First-principles data

r2SCAN+rVV10 predicts that Ag2Pd3Te8 (C2/m) has a n(Ag 4d) per atom summed over filled states of 9.8, a silver 4d band centre (filled states only, Fermi level at zero) of -4.82 eV, a n(Pd 4d) per atom summed over filled states of 9.1, a palladium 4d band centre (filled states only, Fermi level at zero) of -3.75 eV, a n(Te 5s) per atom summed over filled states of 1.9 and a tellurium 5s band centre (filled states only, Fermi level at zero) of -11.70 eV.

r2SCAN+rVV10 predicts that C6H4N2O10Zn (C2/c) has a heat of formation of -0.66 eV per atom.

r²SCAN gives Ba4IrAu (I4/mcm) an imaginary dielectric function ε2 (interband only) at 0.5 eV of 59, an imaginary dielectric function ε2 (interband only) at 0.75 eV of 38, an imaginary dielectric function ε2 (interband only) at 1 eV of 28, an imaginary dielectric function ε2 (interband only) at 1.25 eV of 15, an imaginary dielectric function ε2 (interband only) at 1.5 eV of 10 and an imaginary dielectric function ε2 (interband only) at 2 eV of 6.4.

r2SCAN+rVV10 predicts that C12H10Cl3P (C2/c) has a computed Eg of 3.78 eV.

r2SCAN+U gives α-Na2NpO4 a n(Np 6d) per atom summed over filled states of 1.7, a DOS-weighted average of E − E_VBM over occupied Np 6d states of -3.47 eV, a n(Np 5f) per atom summed over filled states of 3.6, a DOS-weighted average of E − E_VBM over occupied Np 5f states of -1.58 eV, a n(O 2p) per atom summed over filled states of 4.6 and a DOS-weighted average of E − E_VBM over occupied O 2p states of -2.37 eV.

r²SCAN predicts that La3Ir2Ga4 (C2/m) has a reflectance (λ = 450 nm) of 49 %, a reflectance (λ = 550 nm) of 49 %, a reflectance (λ = 633 nm) of 53 % and a reflectance (λ = 650 nm) of 54 %.

r²SCAN predicts that Pd7InSb2As2 (I4/mmm) has a CIELAB lightness of 85, a CIELAB a* of -1, a yellowness (b*) of 3 and a CIE 1976 a,b chroma of 4.

r²SCAN predicts that Ca2Mg5Si8O22(OH)2 (C2/m) has an average Bader volume of Ca of 11.7 Å^3, an average Bader volume of Mg of 4.5 Å^3, an average Bader volume of H of 3.1 Å^3, an average Bader volume of Si of 2.8 Å^3 and an average Bader volume of O of 15.5 Å^3.

HSE predicts that La2NiN3 (Immm) has a computed energy gap for one spin direction of 1.20 eV.

r²SCAN gives Ti6IrGa5 (Immm) an incompressibility K of 135 GPa.

r²SCAN gives LaCuGaGe2 (I-4m2) a Ge-4p N(EF) per eV per Ge atom of 0.34.

r²SCAN gives HgAlF5 (Immm) an energy above the convex hull of 46 meV/atom, a cohesive energy (E_coh) of 4.06 eV per atom, a ρ_calc of 5.57 g/cm3 and an E_form (SOC) of -2.847 eV per atom.

r²SCAN predicts that YCu2Au4 (I4/mmm) has a mean net atomic charge of Y from Bader analysis of 1.89 e, a mean net atomic charge of Cu from Bader analysis of 0.29 e and a mean net atomic charge of Au from Bader analysis of -0.62 e.

HSE gives Rb5OBrCl2 (Immm) a computed Eg of 1.93 eV.

r2SCAN+rVV10 predicts that AsP (P-3m1) has a real dielectric function ε1(633 nm) of 15 and an imaginary part of the dielectric function at 633 nm of 3.0.

r²SCAN predicts that LaGdO2Te (I4mm) has a Néel point of 3.1 K, a mean-field transition temperature TMF of 7.9 K, a Weiss temperature of -7.8 K, a total magnon bandwidth W_mag of 0.61 meV and a maximum magnon velocity of 0.24 km s⁻¹.

r2SCAN+rVV10 predicts that hexagonal BaI2 has an average Bader volume of Ba of 28.7 Å^3 and an average Bader volume of I of 47.8 Å^3.

r²SCAN predicts that Ag2SbS3 (Immm) has a n(Ag 4d) per atom summed over filled states of 9.8, a silver 4d band centre (filled states only, Fermi level at zero) of -3.60 eV, a n(Sb 5s) per atom summed over filled states of 1.8, an antimony 5s band centre (filled states only, Fermi level at zero) of -8.95 eV, a n(Sb 5p) per atom summed over filled states of 2.3 and a n(S 3p) per atom summed over filled states of 4.7.

r²SCAN predicts that Ni5RhPt4 (P4/mmm) has a shortest Ni–Rh bond length of 2.58 Å and a shortest Ni–Pt bond length of 2.61 Å.

r²SCAN gives Nb2Ga3Al4 (C2/m) a bulk elastic modulus of 119 GPa.

r²SCAN gives the 151Eu Mössbauer parameters of EuCuGa2 (Cmcm) a Eu isomer shift relative to EuF3 of -8.4 mm/s, a quadrupole coupling eQV_zz at the Eu site of 14.04 mm/s, a europium electric field gradient (Vzz) of 11.2 ×10²¹ V/m² and an asymmetry parameter of the electric field gradient at Eu of 0.63.

r²SCAN predicts that Fe4CoSi (P4/mmm) has a real dielectric function ε1(633 nm) of -0.17 and an imaginary part of the dielectric function at 633 nm of 30.

r2SCAN+U gives LiPbMnO4 (Imma) a manganese electric field gradient (Vzz) of 2.26 ×10²¹ V/m², an asymmetry parameter of the electric field gradient at Mn of 0.35, an absolute value of the nuclear quadrupole coupling constant of manganese of 18.0 MHz and a maximum manganese nuclear quadrupole resonance (NQR) frequency of 5.29 MHz.

r²SCAN gives Ti4InC2As (P-6m2) an unscreened plasma energy of the conduction electrons of 3.75 eV, a minimum unscreened plasma energy over polarizations of 2.57 eV, a lowest plasmon energy of 16.52 eV, an opaque-surface solar absorptance α_sol of 48 %, a fraction of daylight transmitted by a 10-nm-thick film of 25 % and a width of the energy range where the principal components of Re ε differ in sign of 0.00 eV.